Simulation summary

Crystal; Symmetry; Case; Method; Remark; Result
BaNiS2; P4/nmm, #129; Fe incorporated on the Ni sublattice, 25% Fe substitution; PBEsol; doubtful; "near-Fermi-level density of states (DOS, window half-width ≈ 0.4 eV) 0.523 states/eV per atom; spin polarization ratio near the Fermi energy -3.34 %; total spin magnetic moment of the cell 1.585 μ_B; maximum local spin moment 2.282 μ_B"
Cu4SbAs; P4mm; Ge substituting for As, 1 in 4; PBE; -; near-Fermi-level density of states (DOS, window half-width ≈ 0.4 eV) 0.316 states/eV per atom
IrPdGe; P4/nmm, #129; neutral Ge monovacancy, cell size N_atoms = 24; r²SCAN; -; near-Fermi-level density of states (DOS, window half-width ≈ 0.4 eV) 0.723 states/eV per atom
η2-AlCu; -; Si incorporated on the Al sublattice (next to 6 Al and 6 Cu), substitution level 1/15; PBEsol; -; near-Fermi-level density of states (DOS, window half-width ≈ 0.4 eV) 0.208 states/eV per atom